Calculated properties

DFT (PBEsol) run on ScInN2 (Pmmn) finished: transverse speed of sound in a polycrystal = 4.172 km/s, elastic Debye temperature = 604.5 K
optB86b-vdW+SOC run on Mn2CoAl (F-43m, #216), -3% equibiaxial strain in (110) (remark: doubtful) finished: largest spin moment on one atom = 2.717 μB, largest orbital moment on one atom, in size = 0.043 μB
DFT-LDA run on SnGeSi (P-3m1, #164) finished: formation energy = 0.1 eV per atom
GFN1-xTB (tight binding) run on TiSi3C4 (P3m1, #156) finished: elastic constant C13 = 97.51 GPa, elastic constant C33 = 337.0 GPa, elastic constant C44 = 61.66 GPa, Poisson's ratio (Hill average) = 0.292, longitudinal speed of sound in a polycrystal = 9.698 km/s, transverse speed of sound in a polycrystal = 5.256 km/s
DFT (PBEsol) run on ordered LiBaP0.5As0.5 (P-6m2, #187) finished: elastic constant C13 = 25.33 GPa, elastic constant C33 = 63.23 GPa, elastic constant C44 = 32.16 GPa, Poisson's ratio (Hill average) = 0.207, longitudinal speed of sound in a polycrystal = 4.354 km/s, transverse speed of sound in a polycrystal = 2.647 km/s
RPA@PBEsol run on ScRuCoIn (F-43m, #216) (remark: doubtful: it includes the strain energy of another functional's geometry) finished: formation energy = -0.3 eV per atom
DFT (PBEsol) run on Sc5AgS8 (F-43m, #216) (remark: without LO-TO splitting) finished: highest zone-center phonon = 377 cm⁻¹
DFT-LDA run on Sc2SSe2 (R-3m) (remark: without LO-TO splitting) finished: highest zone-center phonon = 323 cm⁻¹
PET-MAD-S 1.6 (machine-learned potential) run on Mg3Zr2TiPd6 (Immm, #71) finished: transverse speed of sound in a polycrystal = 1.829 km/s, elastic Debye temperature = 240.5 K
PBEsol+DMFT run on V3N (P6322, #182) finished: largest lasting moment of a d shell in the paramagnet = 0.247 μB, largest instantaneous moment of a d shell = 1.866 μB, mass enhancement of the quasiparticles = 1.349
LAK run on In2B2N3As (Pmm2) finished: calculated band gap = 0.0 eV
r2SCAN meta-GGA run on ordered BaHf0.5Zr0.5O3 (Fm-3m, #225), -1% equibiaxial strain in (001) finished: lowest optical phonon at the zone centre (negative if imaginary) = -35.40 cm⁻¹
DFT (PBEsol) run on BaSrZn2O2S2 (P3m1) finished: volume = 20 Å³ per atom
DFT (PBEsol) run on Ta3Ga2 (P4/mbm) finished: density of states within about 0.2 eV of the Fermi level = 0.320 states/eV per atom, shear modulus (Hill average) = 120.1 GPa, Young's modulus (Hill average) = 300.8 GPa, elastic constant C11 = 352.0 GPa, elastic constant C12 = 125.3 GPa, elastic constant C13 = 141.0 GPa
DFT (PBEsol) run on Mn2OsSi (F-43m, #216) (remark: not the ground state) finished: bulk modulus = 274 GPa
DFT (PBEsol) run on CaMg2NBi (P4/mmm, #123) finished: formation energy = -0.8 eV per atom
DFT (PBEsol) run on LiCu2Ge (Fm-3m, #225) finished: density of states within about 0.2 eV of the Fermi level = 0.230 states/eV per atom, mean Fermi velocity = 10.85 10⁵ m/s, Drude plasma energy (mean over directions) = 7.647 eV, resistivity times mean free path, ρλ (mean over directions) = 9.281 10⁻¹⁶ Ω m²
HSEsol run on ScSnSbTe4 (R3m, #160), ε_[0001] = -2%, uniaxial finished: calculated band gap = 0.5 eV
SevenNet-l3i5+D3(BJ) (machine-learned potential) run on Sc6YGaO12 (R-3, #148) finished: elastic constant C44 = 69.38 GPa, highest zone-centre vibration of the computed cell = 633.9 cm⁻¹, energy of mixing from Sc3YO6 and Sc3GaO6 in the R-3 structure = -18.95 meV/atom, Poisson's ratio (Hill average) = 0.325, longitudinal speed of sound in a polycrystal = 7.932 km/s, transverse speed of sound in a polycrystal = 4.037 km/s
HSE06+D3(BJ) run on RuNO2F6 (Cmmm, #65), 4.5 GPa finished: largest spin moment on one atom = 1.865 μB
WC run on ScRhAg2 (I4/mmm, #139) (remark: doubtful: it includes the strain energy of another functional's geometry) finished: formation energy = -0.4 eV per atom
HISS run on HfTi5N6 (P-6m2) finished: calculated band gap = 0.0 eV
r²SCAN+D3(BJ) run on OI2 (I41/amd, #141) finished: density of states within about 0.4 eV of the Fermi level = 0.597 states/eV per atom
DFT-LDA run on MgBe3P2N6 (P1, #1) finished: volume = 8 Å³ per atom